Relaxed structures from a DFT study of an O vacancy near the interface of Al2SiO5 on GaN(0001)

They can include metastable forms and reference structures, such as a clean host or a free molecule. Learned potentials proposed many of the starting structures, and made any amorphous part.

A reaction's end (Al30Ga75H6N75O75Si15), relaxed in r2SCAN:
276
Lattice="11.4785 0 0 -0.4415 11.47 0 0.5053 -0.5656 23.5528" pbc="T T T"
N 3.591 0.925 0.027
N 7.242 8.607 0.045
N 0.997 10.137 0.032
N 0.473 1.665 0.057
N 2.701 3.966 0.083
N 8.079 5.554 0.073
N 10.287 7.849 0.055
N 9.385 10.874 0.076
Ga 8.462 0.726 0.501
Ga 5.388 1.496 0.496
Ga 7.577 3.734 0.549
Ga 3.642 7.536 0.537
Ga 10.693 3.006 0.649
Ga 4.513 4.517 0.58
Ga 1.421 5.298 0.629
Ga 9.88 6.008 0.607
Ga 6.699 6.827 0.625
Ga 5.851 9.834 0.564
Ga 2.82 10.556 0.59
Ga 2.248 2.195 0.688
Ga 0.589 8.332 0.653
Ga 8.942 9.082 0.722
Ga -0.327 11.381 0.716
N 8.473 0.688 2.482
N 5.399 1.445 2.477
N 7.601 3.74 2.516
N 3.62 7.56 2.532
N 5.849 9.88 2.529
N 2.296 2.192 2.613
N 10.693 2.979 2.594
N 4.514 4.497 2.551
N 1.43 5.293 2.58
N 9.829 6.038 2.566
N 6.726 6.809 2.581
N 0.565 8.332 2.586
N 8.951 9.099 2.638
N 2.76 10.617 2.553
N -0.342 11.378 2.634
Ga 6.716 0.186 3.171
Ga 3.647 0.923 3.197
Ga 8.913 2.467 3.176
Ga 5.835 3.227 3.165
Ga 2.754 3.996 3.197
Ga 11.146 4.767 3.216
Ga 8.049 5.525 3.183
Ga 4.949 6.287 3.173
Ga 1.888 7.061 3.232
Ga 10.277 7.814 3.231
Ga 7.159 8.592 3.206
Ga 4.082 9.339 3.179
Ga 1.007 10.114 3.237
Ga 9.353 10.897 3.227
Ga 0.532 1.7 3.252
N 6.719 0.181 5.134
N 8.924 2.462 5.133
N 5.834 3.225 5.126
N 8.049 5.522 5.142
N 4.95 6.287 5.132
N 4.074 9.348 5.144
N 3.632 0.928 5.156
N 0.541 1.694 5.198
N 2.746 3.986 5.157
N 11.146 4.758 5.162
N 1.872 7.059 5.176
N 10.27 7.826 5.177
N 7.159 8.591 5.157
N 0.989 10.119 5.184
N 9.365 10.889 5.172
Ga 11.574 -0.092 5.833
Ga 8.481 0.688 5.796
Ga 5.39 1.451 5.786
Ga 2.314 2.206 5.817
Ga 10.688 2.976 5.789
Ga 7.597 3.735 5.77
Ga 4.513 4.507 5.776
Ga 1.435 5.27 5.798
Ga 9.818 6.035 5.781
Ga 6.71 6.798 5.771
Ga 3.645 7.562 5.798
Ga 0.558 8.337 5.826
Ga 8.927 9.096 5.797
Ga 5.833 9.863 5.791
Ga 2.757 10.616 5.823
N 8.488 0.685 7.746
N 5.371 1.454 7.738
N 10.694 2.975 7.74
N 7.595 3.73 7.726
N 4.506 4.508 7.729
N 1.437 5.274 7.745
N 9.828 6.036 7.725
N 6.704 6.795 7.722
N 3.645 7.554 7.742
N 5.83 9.862 7.745
N 11.563 -0.097 7.797
N 2.306 2.2 7.79
N 0.568 8.35 7.775
N 8.932 9.089 7.75
N 2.745 10.608 7.788
Ga 8.047 5.531 8.316
Ga 6.708 0.189 8.353
Ga 3.631 0.91 8.43
Ga 0.522 1.696 8.397
Ga 8.932 2.471 8.375
Ga 5.816 3.239 8.373
Ga 2.755 4.005 8.397
Ga 11.153 4.759 8.358
Ga 4.947 6.276 8.411
Ga 1.889 7.058 8.4
Ga 10.278 7.823 8.37
Ga 7.159 8.574 8.373
Ga 4.073 9.318 8.42
Ga 9.341 10.864 8.422
Ga 0.983 10.127 8.474
N 8.067 5.544 10.245
N 6.693 0.217 10.278
N 8.941 2.488 10.336
N 5.805 3.248 10.323
N 11.169 4.758 10.309
N 1.896 7.06 10.335
N 10.312 7.813 10.308
N 7.156 8.561 10.317
N 3.613 0.892 10.419
N 0.498 1.702 10.365
N 2.746 4.01 10.363
N 4.946 6.253 10.369
N 4.081 9.279 10.365
N 9.289 10.857 10.4
N 0.961 10.163 10.472
Ga 9.829 6.041 10.845
Ga 2.281 2.221 10.9
Ga 7.589 3.788 10.855
Ga 6.717 6.776 10.918
Ga 5.846 9.869 10.905
Ga 11.46 -0.052 11.03
Ga 8.42 0.715 10.966
Ga 5.381 1.452 10.954
Ga 10.685 3.015 10.974
Ga 1.437 5.304 10.962
Ga 0.582 8.324 10.985
Ga 8.919 9.017 11.019
Ga 4.503 4.505 11.069
Ga 3.645 7.516 11.129
Ga 2.814 10.535 11.118
H 9.094 8.672 12.503
O 5.996 10.29 12.625
H 1.889 0.131 12.745
O 7.547 3.838 12.703
O 9.793 5.699 12.695
O 6.859 6.431 12.714
O 8.255 1.092 12.824
O 5.388 1.778 12.825
O 2.184 2.207 12.769
O 1.006 8.246 12.791
O 10.95 0.472 12.87
O 11.057 3.208 12.882
O 4.193 4.171 12.918
O 1.191 5.479 12.863
O 3.59 7.055 12.897
O 3.282 10.195 12.887
H 0.931 11.098 12.921
Al 7.043 2.276 13.407
Al 0.545 1.832 13.506
Al 11.143 4.875 13.481
Al 8.202 5.437 13.495
Al 3.79 2.113 13.652
Al 2.181 6.652 13.804
Al 9.431 0.232 13.881
O 8.151 10.1 14.001
Si 6.46 10.05 14.112
Al 6.41 7.043 14.35
Si 0.769 8.954 14.259
Si 2.767 10.534 14.378
O 3.273 0.677 14.533
Si 4.308 4.72 14.451
O 10.672 9.109 14.52
O 8.216 7.103 14.611
O 5.947 8.639 14.684
Al 8.986 8.702 14.819
O 8.738 4.503 14.887
O 5.591 5.567 14.865
O 6.489 -0.275 15.148
O 7.073 2.429 15.075
O 4.049 3.174 15.128
O 2.984 5.483 15.113
O 1.202 7.535 15.103
O 0.751 1.734 15.176
O 11.197 5.256 15.262
O 9.675 0.804 15.455
O 3.565 10.2 15.852
Si 9.762 4.77 16.028
Al 0.122 6.756 16.424
O 8.694 9.284 16.397
Al 1.079 0.826 16.543
Al 5.636 -0.382 16.638
Si 6.655 2.446 16.575
O 0.792 10.551 16.723
O 5.286 1.526 16.832
Al 3.609 2.433 16.812
O 10.114 3.378 16.846
Al 9.483 1.401 17.009
O 1.811 3.501 16.979
Al 2.805 5.069 16.968
O 9.709 6.118 16.963
O 6.614 3.899 17.224
O 2.693 0.968 17.296
O 1.471 6.177 17.429
O 11.169 8.154 17.382
Al 2.693 10.635 17.375
O 7.757 1.608 17.517
Al 0.251 3.247 17.685
O 3.897 6.63 17.692
O 6.721 6.791 17.719
O 6.556 10.135 17.74
O 4.029 3.917 17.765
Si 8.175 9.719 17.806
O 11.33 1.398 17.855
Si 0.407 9.448 17.889
O 9.37 -0.253 18.234
Al 8.444 6.742 18.221
O 2.031 9.075 18.16
O 4.237 10.819 18.206
Al 2.412 7.342 18.445
Si 5.333 6.917 18.514
Al 5.588 4.103 18.606
O 8.464 8.457 18.795
O 11.326 4.103 19.144
O 11.301 10.264 19.117
Al 10.764 0.184 19.232
Al 5.47 10.076 19.209
O 8.828 5.307 19.265
O 4.985 8.321 19.267
Al 7.547 1.726 19.376
O 9.177 2.537 19.407
O 5.4 5.607 19.549
O 6.209 2.82 19.637
Si 9.768 4.083 19.643
O 7.1 0.079 19.959
O 2.071 6.974 20.049
O 10.692 0.905 20.896
O 5.356 10.03 21.079
O 1.745 -0.372 21.292
O 7.68 1.98 21.331
O 1.424 2.569 21.302
O 10.127 3.804 21.273
O 2.334 4.73 21.3
O 9.388 7.303 21.291
O 6.359 7.503 21.346
O 8.047 9.855 21.34
O 4.616 2.616 21.41
O 0.228 8.655 21.435
O 2.932 9.048 21.356
Al 9.447 2.137 21.545
Si 6.249 2.936 21.509
O 6.703 4.48 21.495
Al 5.677 5.88 21.505
O 0.279 6.023 21.459
Si 2.429 6.358 21.49
O 4.059 6.685 21.496
Al 4.614 8.444 21.526
Si 6.762 10.803 21.477
Al 0.465 4.234 21.565
Al 7.935 8.14 21.7
Al 0.839 0.993 21.755
Al 3.057 3.209 21.789
Si 10.875 7.318 21.849
Si 1.521 9.593 21.808
H 4.047 0.36 22.56
H 8.544 5 22.605
H 9.894 10.231 22.61
N 7.184 -0.339 23.251
N 9.473 1.933 23.434
N 6.321 2.691 23.413
N 2.319 6.524 23.365
N 11.696 4.17 23.507
N 5.479 5.718 23.526
N 4.633 8.74 23.492

A reaction's end (Al30Ga75H6N75O75Si15), relaxed in r2SCAN:
276
Lattice="11.4785 0 0 -0.4415 11.47 0 0.5053 -0.5656 23.5528" pbc="T T T"
N 3.579 0.922 0.031
N 7.227 8.6 0.042
N 0.986 10.132 0.043
N 0.46 1.665 0.07
N 2.685 3.963 0.083
N 8.062 5.551 0.081
N 10.275 7.847 0.065
N 9.374 10.87 0.081
Ga 8.451 0.721 0.504
Ga 5.377 1.491 0.496
Ga 3.623 7.531 0.529
Ga 10.677 3.007 0.649
Ga 7.559 3.731 0.552
Ga 4.496 4.514 0.582
Ga 1.408 5.298 0.624
Ga 9.866 6.003 0.608
Ga 6.68 6.822 0.621
Ga 5.837 9.827 0.559
Ga 2.811 10.551 0.589
Ga 2.237 2.193 0.69
Ga 0.579 8.327 0.658
Ga 8.925 9.078 0.721
Ga -0.338 11.377 0.72
N 8.464 0.688 2.485
N 5.391 1.445 2.48
N 7.59 3.74 2.519
N 3.609 7.562 2.531
N 5.84 9.88 2.527
N 2.287 2.193 2.616
N 10.683 2.981 2.595
N 4.502 4.499 2.554
N 1.42 5.296 2.579
N 9.818 6.039 2.568
N 6.713 6.81 2.58
N 0.556 8.333 2.591
N 8.939 9.1 2.638
N 2.752 10.618 2.554
N -0.351 11.379 2.638
Ga 6.708 0.186 3.169
Ga 3.639 0.925 3.195
Ga 0.523 1.703 3.249
Ga 8.904 2.469 3.174
Ga 5.825 3.229 3.163
Ga 2.743 3.999 3.194
Ga 11.137 4.769 3.213
Ga 8.037 5.527 3.178
Ga 4.937 6.29 3.171
Ga 1.879 7.062 3.231
Ga 10.267 7.816 3.228
Ga 7.147 8.593 3.202
Ga 4.074 9.339 3.174
Ga 0.999 10.116 3.235
Ga 9.344 10.898 3.224
N 6.717 0.184 5.134
N 8.921 2.466 5.133
N 5.828 3.233 5.125
N 8.04 5.528 5.138
N 4.941 6.295 5.134
N 4.069 9.354 5.142
N 3.628 0.935 5.157
N 0.535 1.7 5.197
N 2.737 3.993 5.155
N 11.141 4.761 5.159
N 1.866 7.065 5.179
N 10.263 7.832 5.177
N 7.151 8.597 5.155
N 0.986 10.125 5.184
N 9.361 10.895 5.17
Ga 11.571 -0.085 5.827
Ga 8.48 0.694 5.794
Ga 5.389 1.457 5.778
Ga 2.308 2.214 5.811
Ga 10.684 2.981 5.79
Ga 7.594 3.739 5.763
Ga 4.504 4.514 5.769
Ga 1.427 5.276 5.796
Ga 9.812 6.036 5.769
Ga 6.703 6.804 5.767
Ga 3.638 7.574 5.797
Ga 0.552 8.345 5.822
Ga 8.918 9.104 5.788
Ga 5.826 9.869 5.79
Ga 2.755 10.622 5.817
N 8.497 0.693 7.747
N 5.383 1.465 7.73
N 10.695 2.984 7.744
N 7.599 3.734 7.718
N 4.495 4.519 7.725
N 1.431 5.284 7.747
N 9.825 6.035 7.709
N 6.7 6.806 7.722
N 3.638 7.576 7.747
N 8.923 9.103 7.741
N 5.826 9.873 7.749
N 11.566 -0.087 7.793
N 2.305 2.212 7.785
N 0.563 8.364 7.776
N 2.751 10.621 7.783
Ga 6.719 0.199 8.348
Ga 8.047 5.535 8.301
Ga 10.261 7.823 8.337
Ga 3.64 0.928 8.409
Ga 0.523 1.705 8.397
Ga 8.935 2.478 8.38
Ga 5.819 3.257 8.352
Ga 2.744 4.015 8.399
Ga 11.148 4.768 8.363
Ga 4.936 6.29 8.394
Ga 1.883 7.067 8.394
Ga 7.156 8.588 8.369
Ga 4.072 9.338 8.435
Ga 9.351 10.872 8.421
Ga 0.991 10.147 8.459
N 8.064 5.546 10.226
N 6.722 0.228 10.276
N 8.95 2.493 10.349
N 5.81 3.28 10.297
N 11.164 4.768 10.317
N 1.884 7.077 10.335
N 10.282 7.805 10.261
N 7.155 8.577 10.32
N 3.646 0.923 10.382
N 0.51 1.704 10.365
N 2.727 4.022 10.375
N 4.922 6.274 10.354
N 4.081 9.317 10.396
N 9.32 10.86 10.403
N 0.985 10.182 10.469
Ga 5.416 1.479 10.915
Ga 2.296 2.213 10.892
Ga 7.593 3.798 10.854
Ga 9.816 6.043 10.857
Ga 6.711 6.779 10.871
Ga 0.54 8.342 10.9
Ga 5.856 9.893 10.923
Ga 11.498 -0.058 11.044
Ga 8.454 0.711 10.971
Ga 10.705 3.018 10.986
Ga 4.495 4.519 11.031
Ga 1.42 5.326 10.989
Ga 8.93 9.018 11.003
Ga 3.629 7.542 11.109
Ga 2.812 10.603 11.121
H 9.176 8.689 12.488
O 6.095 10.338 12.639
O 7.565 3.813 12.704
O 9.751 5.673 12.698
O 6.802 6.389 12.651
O 0.665 8.246 12.722
O 5.504 1.827 12.767
O 2.284 2.054 12.76
O 11.117 0.381 12.901
O 8.381 1.039 12.857
O 11.144 3.179 12.886
O 4.149 4.165 12.908
O 1.16 5.526 12.89
O 3.549 7.133 12.9
O 3.24 10.428 12.907
Al 7.149 2.234 13.415
Al 0.647 1.79 13.508
Al 11.11 4.858 13.513
Al 8.154 5.396 13.53
Al 3.928 2.272 13.573
Al 9.551 0.143 13.901
Al 2.19 6.668 13.855
O 8.271 9.972 14.048
Si 6.559 10.055 14.121
Al 6.247 7.019 14.228
Si 0.181 8.587 14.196
H 11.349 9.993 14.402
Si 2.983 10.878 14.425
Si 4.243 4.754 14.451
O 5.989 8.647 14.639
H 1.579 10.583 14.646
O 3.73 0.953 14.684
O 7.957 6.885 14.687
O 8.843 4.413 14.835
O 5.505 5.597 14.853
O 10.397 7.804 14.853
Al 8.743 8.41 14.976
O 7.144 2.407 15.084
O 4.104 3.262 15.131
O 2.913 5.491 15.097
O 1.296 7.694 15.058
O 6.636 -0.299 15.198
O 0.874 1.677 15.167
O 11.219 5.222 15.291
O 9.778 0.735 15.473
O 3.682 10.282 15.851
Si 9.783 4.737 16.039
Al 11.455 6.863 16.326
O 8.67 9.229 16.452
Al 1.107 0.85 16.601
Si 6.729 2.442 16.585
Al 5.705 -0.392 16.663
Al 3.73 2.343 16.698
O 0.793 10.573 16.795
O 5.383 1.504 16.852
O 10.097 3.353 16.892
Al 9.532 1.375 17.009
O 1.706 3.518 16.998
Al 2.707 5.023 16.966
O 9.636 6.082 16.969
O 6.627 3.892 17.23
O 2.744 0.968 17.288
O 1.395 6.219 17.328
Al 2.725 10.629 17.371
O 7.823 1.605 17.535
O 11.167 8.173 17.476
O 3.998 3.854 17.706
O 3.845 6.594 17.696
Al 11.687 3.264 17.767
O 6.67 6.772 17.752
O 6.564 10.106 17.779
O 11.324 1.396 17.897
Si 8.176 9.682 17.872
Si 0.431 9.463 17.951
Al 8.389 6.697 18.245
O 2.061 9.077 18.163
O 4.258 10.82 18.222
O 9.392 -0.306 18.263
Al 2.336 7.315 18.394
Si 5.271 6.882 18.53
Al 5.538 4.064 18.581
O 8.438 8.408 18.848
O 11.297 4.114 19.233
Al 5.454 10.043 19.227
O 11.341 10.273 19.192
Al 10.767 0.163 19.271
O 8.782 5.292 19.306
O 4.95 8.294 19.29
Al 7.54 1.717 19.396
O 9.165 2.533 19.48
O 5.338 5.559 19.55
O 6.192 2.803 19.63
Si 9.727 4.089 19.706
O 7.106 0.065 19.97
O 2.05 6.952 20.015
O 10.678 0.896 20.925
O 5.349 10.013 21.086
O 1.756 -0.365 21.324
O 1.405 2.562 21.306
O 10.087 3.818 21.331
O 2.313 4.721 21.294
O 9.381 7.28 21.306
O 6.343 7.475 21.341
O 8.037 9.836 21.348
O 7.649 1.965 21.352
O 4.597 2.608 21.411
O 0.211 8.66 21.449
O 2.909 9.025 21.358
Si 6.228 2.926 21.512
O 6.685 4.469 21.497
Al 5.646 5.859 21.498
O 0.292 6.034 21.474
Si 2.391 6.354 21.469
O 4.03 6.672 21.494
Al 4.594 8.424 21.511
Si 6.755 10.79 21.484
Al 9.422 2.133 21.554
Al 0.447 4.23 21.552
Al 7.92 8.117 21.691
Al 0.828 0.989 21.771
Al 3.038 3.205 21.788
Si 1.51 9.59 21.819
Si 10.867 7.319 21.861
H 4.032 0.359 22.563
H 8.53 4.996 22.613
H 9.883 10.227 22.614
N 7.173 -0.348 23.256
N 9.455 1.928 23.444
N 6.302 2.688 23.421
N 2.303 6.521 23.365
N 11.684 4.169 23.508
N 5.46 5.711 23.526
N 4.62 8.733 23.487

A reaction's end (Al30Ga75H6N75O75Si15), relaxed in r2SCAN:
276
Lattice="11.4785 0 0 -0.4415 11.47 0 0.5053 -0.5656 23.5528" pbc="T T T"
N 3.588 0.926 0.027
N 7.237 8.609 0.045
N 0.993 10.134 0.04
N 0.47 1.67 0.064
N 2.699 3.967 0.077
N 8.073 5.555 0.077
N 10.283 7.852 0.056
N 9.381 10.876 0.077
Ga 8.458 0.725 0.508
Ga 5.385 1.498 0.494
Ga 3.633 7.537 0.529
Ga 7.57 3.738 0.558
Ga 4.51 4.517 0.576
Ga 1.416 5.3 0.617
Ga 9.878 6.007 0.601
Ga 6.693 6.829 0.623
Ga 5.845 9.833 0.561
Ga 2.817 10.556 0.59
Ga 2.246 2.197 0.686
Ga 10.693 3.012 0.652
Ga 0.586 8.329 0.653
Ga 8.937 9.083 0.721
Ga -0.33 11.383 0.716
N 8.467 0.69 2.486
N 5.396 1.448 2.476
N 7.594 3.742 2.522
N 4.51 4.499 2.549
N 3.615 7.562 2.529
N 5.844 9.883 2.527
N 2.293 2.196 2.611
N 10.688 2.984 2.596
N 1.426 5.296 2.573
N 9.824 6.04 2.563
N 6.72 6.811 2.58
N 0.56 8.333 2.587
N 8.945 9.102 2.637
N 2.756 10.62 2.553
N -0.348 11.382 2.634
Ga 6.711 0.188 3.172
Ga 3.643 0.927 3.194
Ga 0.529 1.704 3.248
Ga 8.909 2.47 3.177
Ga 5.829 3.229 3.167
Ga 2.749 4.001 3.193
Ga 11.143 4.772 3.213
Ga 8.044 5.528 3.18
Ga 4.943 6.29 3.171
Ga 1.884 7.062 3.228
Ga 10.271 7.816 3.227
Ga 7.153 8.595 3.202
Ga 4.078 9.34 3.176
Ga 1.002 10.116 3.232
Ga 9.348 10.9 3.224
N 6.714 0.183 5.136
N 8.92 2.465 5.136
N 5.828 3.229 5.128
N 8.042 5.524 5.14
N 4.943 6.291 5.133
N 4.07 9.35 5.142
N 3.628 0.934 5.154
N 0.536 1.701 5.194
N 2.74 3.993 5.155
N 11.143 4.763 5.16
N 1.867 7.063 5.175
N 10.262 7.829 5.174
N 7.152 8.594 5.154
N 0.984 10.124 5.18
N 9.358 10.894 5.169
Ga 11.567 -0.084 5.822
Ga 8.476 0.691 5.799
Ga 5.387 1.454 5.786
Ga 2.309 2.213 5.812
Ga 10.684 2.981 5.787
Ga 7.592 3.737 5.77
Ga 4.507 4.511 5.776
Ga 1.43 5.276 5.798
Ga 9.811 6.036 5.774
Ga 6.705 6.802 5.769
Ga 3.639 7.568 5.798
Ga 0.552 8.342 5.818
Ga 8.918 9.102 5.789
Ga 5.827 9.866 5.792
Ga 2.754 10.62 5.812
N 5.372 1.455 7.738
N 10.69 2.983 7.739
N 7.59 3.729 7.727
N 4.5 4.51 7.732
N 1.433 5.283 7.749
N 9.818 6.033 7.715
N 6.699 6.799 7.721
N 3.638 7.563 7.748
N 8.919 9.098 7.741
N 5.825 9.864 7.749
N 11.553 -0.085 7.783
N 8.484 0.687 7.753
N 2.3 2.209 7.785
N 0.557 8.359 7.768
N 2.744 10.616 7.775
Ga 8.039 5.531 8.313
Ga 10.259 7.823 8.344
Ga 6.705 0.188 8.361
Ga 3.626 0.919 8.415
Ga 0.516 1.703 8.394
Ga 8.931 2.474 8.377
Ga 5.812 3.241 8.372
Ga 2.748 4.011 8.401
Ga 11.148 4.766 8.358
Ga 4.941 6.282 8.407
Ga 1.878 7.07 8.398
Ga 7.153 8.576 8.375
Ga 4.066 9.33 8.424
Ga 0.977 10.146 8.444
Ga 9.343 10.867 8.423
N 8.055 5.534 10.242
N 6.693 0.21 10.295
N 8.946 2.485 10.342
N 5.8 3.244 10.326
N 11.167 4.768 10.311
N 1.875 7.085 10.342
N 10.278 7.807 10.268
N 7.15 8.559 10.322
N 3.61 0.904 10.396
N 0.496 1.707 10.36
N 2.737 4.018 10.374
N 4.934 6.26 10.365
N 4.069 9.306 10.377
N 0.955 10.19 10.429
N 9.303 10.855 10.406
Ga 9.814 6.043 10.841
Ga 5.371 1.45 10.943
Ga 2.279 2.219 10.898
Ga 7.587 3.777 10.856
Ga 6.71 6.771 10.919
Ga 0.533 8.355 10.921
Ga 5.843 9.866 10.921
Ga 11.48 -0.052 11.04
Ga 8.432 0.706 10.955
Ga 10.696 3.021 10.98
Ga 1.431 5.323 10.963
Ga 8.919 9.012 11.019
Ga 4.503 4.508 11.066
Ga 3.633 7.535 11.106
Ga 2.77 10.564 11.094
H 9.127 8.67 12.505
O 7.537 3.777 12.705
O 9.771 5.666 12.681
O 6.847 6.387 12.708
O 0.588 8.472 12.722
O 6.024 10.189 12.664
O 8.279 1.028 12.825
O 5.37 1.698 12.836
O 2.208 2.094 12.764
O 11.06 0.423 12.897
O 11.113 3.209 12.882
O 4.214 4.184 12.91
O 1.216 5.502 12.875
O 3.584 7.121 12.88
O 3.092 10.258 12.886
Al 7.048 2.205 13.406
Al 0.582 1.822 13.534
Al 11.146 4.891 13.479
Al 8.188 5.367 13.507
Al 3.771 1.939 13.68
Al 9.465 0.21 13.903
Al 2.374 6.448 13.875
Si 6.526 9.983 14.146
O 8.244 10.018 14.06
Al 6.389 6.976 14.348
Si 0.747 8.787 14.269
Si 2.638 10.485 14.414
Si 4.406 4.57 14.469
O 3.099 0.624 14.624
O 8.165 6.987 14.647
O 6.005 8.584 14.743
H 10.872 10.706 14.717
O 8.803 4.434 14.872
O 5.661 5.459 14.872
O 10.758 8.263 14.947
Al 8.979 8.521 14.932
O 1.509 7.494 15.017
O 6.532 -0.318 15.149
O 7.012 2.442 15.06
O 4.093 3.041 15.108
O 3.092 5.348 15.137
O 0.696 1.759 15.222
O 11.199 5.328 15.24
H 10.412 10.625 15.299
O 9.553 0.962 15.419
O 3.531 10.16 15.833
Si 9.784 4.835 16.022
Al 0.086 6.952 16.261
O 8.767 9.307 16.436
Al 1.139 0.883 16.587
Si 6.684 2.442 16.58
Al 5.25 11.065 16.649
Al 3.673 2.418 16.848
O 0.819 10.594 16.8
O 5.333 1.501 16.86
O 10.154 3.461 16.885
O 9.644 6.18 16.935
Al 9.532 1.577 16.978
O 1.836 3.501 17.023
Al 2.807 5.078 16.987
O 6.65 3.898 17.224
O 2.743 0.986 17.349
O 1.437 6.203 17.312
Al 2.723 10.637 17.382
O 7.801 1.625 17.512
O 11.275 8.148 17.55
Al 0.28 3.308 17.736
O 4.076 3.927 17.738
O 3.859 6.63 17.711
O 6.686 6.779 17.725
O 6.582 10.126 17.744
Si 8.206 9.727 17.846
O 11.329 1.446 17.861
Si 0.454 9.496 17.989
Al 8.416 6.732 18.223
O 2.079 9.119 18.225
O 4.274 10.807 18.187
O 9.376 -0.272 18.29
Al 2.322 7.338 18.4
Si 5.3 6.916 18.527
Al 5.625 4.116 18.604
O 8.445 8.437 18.811
Al 10.754 0.23 19.244
O 11.349 4.118 19.224
Al 5.488 10.068 19.214
O 11.339 10.341 19.188
O 8.825 5.301 19.26
O 4.992 8.323 19.285
Al 7.573 1.722 19.375
O 9.201 2.542 19.384
O 6.232 2.822 19.631
O 5.386 5.603 19.558
Si 9.763 4.088 19.663
O 7.095 0.082 19.964
O 2.057 6.95 20.017
O 10.692 0.927 20.921
O 5.348 10.033 21.082
O 1.774 -0.362 21.323
O 7.696 1.988 21.326
O 1.431 2.566 21.295
O 10.098 3.811 21.295
O 2.328 4.731 21.293
O 9.384 7.298 21.295
O 8.039 9.851 21.341
O 4.622 2.632 21.396
O 6.353 7.498 21.352
O 0.22 8.665 21.438
O 2.917 9.02 21.36
Si 6.257 2.941 21.501
Al 0.462 4.235 21.532
O 6.709 4.487 21.493
Al 5.667 5.877 21.506
O 0.284 6.033 21.463
Si 2.414 6.363 21.47
O 4.048 6.682 21.488
Al 4.608 8.439 21.514
Si 6.756 10.803 21.481
Al 9.451 2.14 21.582
Al 7.929 8.136 21.698
Al 0.847 0.995 21.762
Al 3.059 3.214 21.783
Si 10.872 7.323 21.85
Si 1.519 9.592 21.817
H 4.041 0.357 22.56
H 8.535 4.998 22.61
H 9.888 10.235 22.611
N 7.182 -0.337 23.253
N 6.321 2.692 23.407
N 2.314 6.525 23.359
N 9.467 1.935 23.458
N 11.693 4.17 23.494
N 5.473 5.718 23.524
N 4.629 8.741 23.488
